First-principles data

With LDA, we obtain for H3Se2 (P1) (pressure: 3 GPa) a mean atomic volume of 12.6 Å³/atom.

With r²SCAN, we obtain for In3B2As4Sb (Cm) a mean atomic volume of 22.8 Å³/atom.

Calculations on B4NP2As (Pmm2) (pressure: 3 GPa) with vdW-DF3-opt2 yield a mean atomic volume of 13.4 Å³/atom.

With GGA-PBEsol, we obtain for Al2W3 (R-3m) a mean atomic volume of 15.2 Å³/atom.